Computed values

At the r²SCAN level, EuMo<sub>2</sub>Ge<sub>2</sub>N (space group P4/mmm) shows a ħω_p (intraband, unscreened) of 3.60 eV, a smallest principal value of unscreened ħω_p of 2.79 eV, a first (lowest) plasmon energy of 18.10 eV, a fraction of incident sunlight absorbed by an opaque specimen of 46 %, a visible transmittance T<sub>vis</sub> at a film thickness of 10 nm of 19 % and a width of the photon-energy range with hyperbolic dispersion of 0.00 eV.
According to r²SCAN, CuIn<sub>2</sub> (space group Fddd) has an atomic volume of 20 A^3/atom.
At the r²SCAN level, HfO<sub>2</sub> (hafnium oxide) (space group Pbcn) shows an average electron effective mass of 0.97 m_0.
At the r²SCAN level, CaAg<sub>2</sub>Al (space group R-3m) shows a reflectivity for light of wavelength 450 nm of 52 %, a reflectivity for light of wavelength 550 nm of 62 %, a reflectivity for light of wavelength 633 nm of 72 % and a reflectivity for light of wavelength 650 nm of 74 %.
According to r2SCAN+rVV10, C<sub>12</sub>H<sub>9</sub>ClN<sub>4</sub>OS (space group P-1) has a formation energy per atom of -0.1 eV/atom.
According to r2SCAN shifted to the HSE06 gap, Pm<sub>6</sub>TcO<sub>12</sub> (space group R-3) has a RI (long-wavelength limit) of 2.19, an electronic contribution to the dielectric constant of 4.78, a RI at 589 nm of 2.27, a long-wavelength Δn of 0.059, a birefringence (λ = 589 nm) of 0.052 and an absorption threshold for vertical transitions at α = 1 μm⁻¹ of 1.69 eV.
At the r²SCAN level, Ba<sub>4</sub>CrPa<sub>3</sub>O<sub>12</sub> (space group Im-3m) shows a saturation magnetisation μ_0M_s of 0.035 T and a spin polarization at the Fermi level of -100 %.
According to r²SCAN, Na<sub>2</sub>Cu<sub>2</sub>Si<sub>4</sub>O<sub>11</sub> (space group P-1) has an average electron effective mass of 7.50 m_0.
According to r²SCAN, CoNi<sub>2</sub>Ir<sub>8</sub> (space group C2/m) has an unscreened plasma frequency of 2.98 eV, a Fermi-surface rms average of v<sub>F</sub> of 2.21 ×10⁵ m/s, a ρλ of 13.6 ×10⁻¹⁶ Ω m², a minimum plasma energy ħω_p of 2.56 eV, an ω<sub>p</sub>,max of 3.27 eV and a ρλ product along the best axis of 11.2 ×10⁻¹⁶ Ω m².
At the r2SCAN+rVV10 level, La<sub>8</sub>GeP<sub>3</sub>Te<sub>4</sub> (space group R-3m) shows a DOS at the Fermi level of 0.42 per eV per atom.
At the r2SCAN+U level, CaCr<sub>3</sub>(P<sub>2</sub>O<sub>7</sub>)<sub>2</sub> (space group P2<sub>1</sub>/c) shows a calculated E<sub>g</sub>^dir of 1.69 eV.
According to r²SCAN, CaN (space group C2/m) has an electron effective mass along a direction 7° from [001] of 0.83 m_0, a m<sub>e</sub>* along b of 1.4 m_0 and a conduction-band effective mass 7° off the bc-plane normal of 4.8 m_0.
According to r2SCAN + SOC, C<sub>4</sub>H<sub>8</sub>CdO<sub>6</sub> (space group P2<sub>1</sub>/c) has a valence-band spin splitting of 0.00 meV, a k-linear spin-splitting coefficient of the valence band of 0.00 eV Å, a spin-orbit-induced spin splitting in the conduction band of 0.00 meV and a conduction-band spin-splitting coefficient α of 0.00 eV Å.
At the r²SCAN level, YMg<sub>3</sub>Ru (space group P2<sub>1</sub>/m) shows a formation energy per atom of -0.1 eV/atom.
At the r²SCAN level, Sr<sub>2</sub>Rh (space group Pnma) shows a ħω_p (intraband, unscreened) of 2.70 eV, a smallest principal value of unscreened ħω_p of 2.36 eV, a first (lowest) plasmon energy of 6.48 eV, a plasmonic figure of merit −ε′/ε″ at 633 nm of 0.02, a fraction of incident sunlight absorbed by an opaque specimen of 49 % and a visible transmittance T<sub>vis</sub> at a film thickness of 10 nm of 33 %.
At the r²SCAN level, SrRhGa<sub>4</sub>Ge<sub>2</sub> (space group P4/mmm) shows a stiffness coefficient c<sub>11</sub> of 118 GPa, a stiffness coefficient c<sub>12</sub> of 54.6 GPa, a stiffness coefficient c<sub>13</sub> of 64.8 GPa, a stiffness coefficient c<sub>33</sub> of 114 GPa, a stiffness coefficient c<sub>44</sub> of 15.6 GPa and a stiffness coefficient c<sub>66</sub> of 33.1 GPa.